Simulation summary

r2SCAN+U gives a (10-1) slab of triclinic CuMg6Ni11O18 (P-1, No. 2) an E_surf of 1.43 J/m^2.
DFT-r2SCAN predicts that a (211) slab of tetragonal Ca3Zn2Ta2SiO12 (I4_1/acd, No. 142) has an E_surf of 1.50 J/m^2.
DFT-r2SCAN gives a (20-23) slab of hexagonal TiTaN2 (P-6m2, No. 187) an E_surf of 2.73 J/m^2.
DFT-r2SCAN gives a (100) slab of monoclinic TiSi11N16 (Pm, No. 6) an E_surf of 2.44 J/m^2.
r2SCAN+rVV10 gives a (001) slab of tetragonal Cs3ThRu4Si2P2 (P4/nmm, No. 129) an E_surf of 0.10 J/m^2.
DFT-r2SCAN gives the (100) surface of InAl2Cl7 (C2) an E_surf of 0.06 J/m^2.
DFT-r2SCAN gives a (01-15) slab of rhombohedral AgTaO3 (R-3c, No. 167) an E_surf of 0.98 J/m^2.
DFT-r2SCAN predicts that a (110) slab of cubic PtCuBe4 (F-43m, No. 216) has an E_surf of 2.31 J/m^2.
DFT-r2SCAN gives a (102) slab of orthorhombic TaCo5 (Pmmn, No. 59) an E_surf of 2.41 J/m^2.
DFT-r2SCAN predicts that a (111) slab of cubic Rb3BiS3 (P2_13, No. 198) has an E_surf of 0.29 J/m^2.
r2SCAN+rVV10 predicts that a (2-1-13) slab of rhombohedral W3Te4 (R-3, No. 148) has an E_surf of 0.57 J/m^2.
r2SCAN+rVV10 predicts that a (110) slab of cubic In2SiF6 (Fm-3m, No. 225) has an E_surf of 0.19 J/m^2.
DFT-r2SCAN predicts that a (100) slab of tetragonal Mg15BeO16 (P4_2/nmc, No. 137) (remark: perhaps lowered by a distortion) has an E_surf of 0.44 J/m^2.
r2SCAN+rVV10 gives the (01-12) surface of AuRhS2 (R-3m) an E_surf of 0.82 J/m^2.
DFT-r2SCAN gives a (10-12) slab of hexagonal TiBeSi (P6_3/mmc, No. 194) an E_surf of 1.97 J/m^2.
DFT-r2SCAN gives a (113) slab of orthorhombic W2ReFeB3 (Cmcm, No. 63) an E_surf of 2.67 J/m^2.
DFT-r2SCAN gives a (11-1) slab of monoclinic Ta2FeOsAl2 (C2/m, No. 12) an E_surf of 2.63 J/m^2.
DFT-r2SCAN gives a (11-21) slab of trigonal Hf2Zr6N (P-3m1, No. 164) an E_surf of 1.91 J/m^2.
DFT-r2SCAN gives a (013) slab of orthorhombic ordered MnCoNiSn0.5Ge0.5 (Amm2, No. 38) an E_surf of 1.56 J/m^2.
r2SCAN+rVV10 predicts that a (321) slab of tetragonal Ba4As2Te (I-42d, No. 122) has an E_surf of 0.64 J/m^2.
DFT-r2SCAN predicts that a (0001) slab of 1H-CaAlSi has an E_surf of 0.99 J/m^2.
DFT-r2SCAN gives the (132) surface of Ac2SnO (Cmcm) an E_surf of 0.72 J/m^2.
DFT-r2SCAN gives a (10-16) slab of hexagonal WSi2N4 (P-6m2, No. 187) (remark: may be polar) an E_surf of 3.72 J/m^2.
DFT-r2SCAN gives a (210) slab of tetragonal ZnSb2O4 (P4_2/mbc, No. 135) an E_surf of 0.39 J/m^2.
DFT-PBEsol gives a (21-30) slab of hexagonal Ge2Nb9S6 (P-62m, No. 189) an E_surf of 1.31 J/m^2.
DFT-r2SCAN gives a (112) slab of orthorhombic GeVO4 (Cmcm, No. 63) an E_surf of 0.65 J/m^2.
DFT-r2SCAN gives a (010) slab of orthorhombic Co23OsPt8 (Amm2, No. 38) an E_surf of 2.37 J/m^2.
DFT-r2SCAN predicts that a (001) slab of chalcopyrite CuFeS2 (remark: may be polar) has an E_surf of 0.81 J/m^2.
DFT-r2SCAN gives the (100) surface of BeSiN2 (Pca21) an E_surf of 2.97 J/m^2.
DFT-r2SCAN gives a (11-23) slab of rhombohedral Cd16PdTe16 (R3m, No. 160) an E_surf of 0.38 J/m^2.
DFT-r2SCAN predicts that a (10-10) slab of trigonal HoCuZn2O4 (P-3m1, No. 164) has an E_surf of 0.94 J/m^2.
DFT-r2SCAN gives a (201) slab of tetragonal Lu2Si2O7 (P4_12_12, No. 92) (remark: perhaps lowered by a distortion) an E_surf of 1.47 J/m^2.